Simulation summary

LiAsTeO6 (space group P-31c) | r²SCAN | average atomic basin volume of lithium from Bader analysis 3.6 Å3 | average atomic basin volume of arsenic from Bader analysis 5.9 Å3 | average atomic basin volume of tellurium from Bader analysis 8.6 Å3 | average atomic basin volume of oxygen from Bader analysis 13.7 Å3
Fe19TaSc4P12 (space group Pm) | r²SCAN | computed band gap in the presence of spin-orbit coupling 0.00 eV
SnZn2Au2 (space group I4/mmm) | r²SCAN | gold 5d density of states at the Fermi energy per eV per gold atom 0.064 | zinc 3d density of states at the Fermi energy per eV per zinc atom 0.005 | tin 5s density of states at the Fermi energy per eV per tin atom 0.058 | tin 5p density of states at the Fermi energy per eV per tin atom 0.52
AlPdBa (space group P2_13) | r²SCAN | reflectance at 450 nm 45 % | reflectance at 550 nm 56 % | reflectance at 633 nm 55 % | reflectance at 650 nm 54 %
IrInF6 (space group C2/m) | r²SCAN+rVV10 | computed bandgap energy 2.10 eV
W2Mo (space group C2/m) | r²SCAN | Mo–Mo nearest-neighbor distance 2.73 angstrom | W–Mo nearest-neighbor distance 2.74 angstrom
HfZr3Ti (space group Cmcm) | r²SCAN | computed band gap in the presence of spin-orbit coupling 0.00 eV
PuAcBa2O6 (space group P2_1/c) | r²SCAN | effective hole mass along the crystallographic c axis 8.0 m_e | hole effective mass along b 14 m_e
SnNiSrAs (space group Cmcm) | r²SCAN | worst-axis ρ_0λ 29.5 ×10⁻¹⁶ Ω m²
Al6Ga12W (space group R-3) | r²SCAN | unscreened free-carrier plasma energy ħω_p 4.85 eV | minimum unscreened plasma energy over polarizations 4.68 eV | position of the lowest plasmon resonance 14.72 eV | plasmonic figure of merit −ε′/ε″ at 633 nm 0.47 | absorptance averaged over the solar spectrum in the opaque limit 27 % | VLT (10 nm film) 11 %
C8H16N2O6S (space group C2/c) | r²SCAN+rVV10 | H–O nearest-neighbor distance 0.98 angstrom | H–N nearest-neighbor distance 1.04 angstrom | C–H nearest-neighbor distance 1.08 angstrom | C–O nearest-neighbor distance 1.26 angstrom | C–C nearest-neighbor distance 1.38 angstrom | C–S nearest-neighbor distance 1.72 angstrom
FrKF4 (space group C2/c) | r²SCAN | F–F nearest-neighbor distance 1.97 angstrom | K–F nearest-neighbor distance 2.68 angstrom | Fr–F nearest-neighbor distance 3.01 angstrom
Ni3FeCa2As4 (space group P-4m2) | r²SCAN | calcium 3d density of states at the Fermi energy per eV per calcium atom 0.18 | iron 3d density of states at the Fermi energy per eV per iron atom 1.06 | nickel 3d density of states at the Fermi energy per eV per nickel atom 0.61 | arsenic 4s density of states at the Fermi energy per eV per arsenic atom 0.037 | arsenic 4p density of states at the Fermi energy per eV per arsenic atom 0.28
Pu3NaK2O12 (space group R-3m) | r²SCAN | saturation magnetic polarisation J_s 0.040 T
CoYbEu2C4 (space group C2/m), 151Eu nuclear gamma resonance (NGR) spectrum | r²SCAN | Eu Mössbauer isomer shift with respect to EuF3 -8.3 mm/s | signed quadrupole coupling constant (QCC) of Eu -11.23 mm/s | EFG tensor eigenvalue V_zz for Eu -8.94 ×10²¹ V/m²
CeYbP2O8 (space group C2) | r²SCAN+U | local magnetic moment on Ce 0.79 μB | local magnetic moment on Yb -0.79 μB